Simulation summary

1. WMoSe4 in Pm: HSE06+D3 energy relative to the P-6m2 order with 0% unlike pairs -2.637 meV/atom